Calculated properties

r2SCAN+D3(BJ)-ATM gives Se_Cl in monoclinic KO3Cl (1 out of 8) a substitution energy of -1.39 eV. GGA-PBEsol gives As substituting for S in BaSeS (Cc) (1 in 8) a calculated largest energy gap near the Fermi level of 0.230 eV and a calculated HOMO-LUMO gap of 0.230 eV. PBE+D3(BJ) predicts that an ultrathin sheet of HfSnS2Se2 (P2/m, no. 10) (3 ML) has a ⟨dNN⟩ of 2.605 Å, a thickness excluding van der Waals radii of 15.30 Å and a mean interlayer d-spacing of 6.009 Å. PET-OMat-S (machine-learned potential) predicts that PbCdTe2 (R-3m, no. 166) has a cell volume per atom of 32.0 Å3/atom. r²SCAN predicts that ordered Ta0.5Nb0.5N (Amm2, no. 38) has a lattice parameter a of 2.947 Å, a unit cell dimension b of 5.767 Å, a cell length c of 10.21 Å, a mass density of 11.56 g/cm3, a ⟨dNN⟩ of 2.225 Å and an average nearest-neighbor distance around Nb (CN = 6) of 2.236 Å. AM05 predicts that a (10-10)-oriented surface of ε-TaN (P-62m, no. 189) (16.6 Å thick film) has a calculated bandgap of 0.00 eV. Experiment gives bulk TaN (ε, hexagonal, P-62m) a band gap of 0 eV (a metal, no gap). GGA-PBEsol predicts that YPtBi (R3m, no. 160) (biaxially strained by -1.5% in the (111) plane) has a lattice parameter a of 4.631 Å and a cell length c of 11.68 Å. r²SCAN predicts that Ag_Pt (6-fold site) in BaPt5 (P6/mmm, no. 191) (doped with 3.33% silver) has a lattice parameter a of 5.582 Å, a cell length c of 4.328 Å, a mean dopant–neighbour distance over the 6 closest atoms of 2.742 Å and a lattice volume change on a per-atom basis of 0.300 %. rev-vdW-DF2 predicts that a neutral Ni-on-Pt antisite in PtNiTe2 (R3m) (under +1.5% of biaxial strain in the (0001) plane, 28-atom cell) has a DOS within ~0.4 eV of EF of 0.545 states/eV per atom. PET-MAD-S 1.6+D3(BJ) (machine-learned potential) gives ordered Zr0.5Ti0.5SiO4 (P3, no. 143) a mixing energy relative to ZrSiO4 and TiSiO4 in the P321 structure of -2.040 meV per atom. GGA-PBEsol predicts that a (0 0 1)-oriented surface of AuAl (Pnma, no. 62) (6.3 Å thick film) has a workfunction of 4.23 eV. SevenNet-0 (machine-learned potential) predicts that Y2BiO2 (I4/mmm) has a heat of formation of -2.71 eV/atom. PBE+D3(BJ) gives Bi2InSbTe6 (Cm, no. 8) a mean interlayer d-spacing of 9.990 Å. GGA-PBE gives a (100)-oriented film of W3Ge2Si4 (t_film ≈ 12 Å, surface ∥ parent {112}_tet, V replacing the outermost Si) a workfunction of 3.27 eV. GGA-PBE predicts that a (1 1 0)-oriented surface of ordered Zr0.5Ti0.5Si2 (F222, no. 22) (8.6 Å thick film) has a workfunction of 3.98 eV. GGA-PBE gives TiSnSe4 (P2/m, no. 10) a DOS within ~0.2 eV of EF of 0.290 states/eV per atom. GGA-PBEsol predicts that Cl_C (next to 2 B and 1 C) in LiB3C3 (Amm2, no. 38) (1 out of 12) has a DOS within ~0.4 eV of EF of 0.252 states/eV per atom. GGA-PBE gives NbInN2 (P4/mmm) a DOS within ~0.4 eV of EF of 0.454 states/eV per atom. GGA-PBE gives a (0 0 1)-oriented surface of α-NaHg (8.0 Å thick film) a ⟨dNN⟩ of 3.142 Å, a z_max − z_min of the slab's atomic positions of 5.610 Å and a closest atom–atom distance of 3.037 Å. PET-OMat-S (machine-learned potential) gives neutral V_Ti in HfZrTiN3 (P3m1, no. 156) (vs. pure elements, 24 atoms/cell) a defect formation energy of 2.87 eV. GGA-PBE predicts that an ultrathin sheet of CdTiBrCl5 (remark: doubtful: the cell and its end members may not have kept one structure) has a mixing enthalpy ΔH_mix with respect to CdTiCl6 and CdTiBr6 in the same 2D structure of -1.339 meV per atom. LDA gives an ultrathin sheet of ordered W0.5Mo0.5Se2 (Pmmn, no. 59) (1 layer thick) an EA of 3.96 eV. GGA-PBEsol predicts that the (11-20) surface of Cu2InGaO4 (P-3m1) (6.3 Å film) has a surface energy σ of 0.79 J/m². GGA-PBE gives a (0 1 0)-oriented surface of Na2Au2PbGe (Cm, no. 8) (6.9 Å thick film) a DOS within ~0.2 eV of EF of 0.410 states/eV per atom.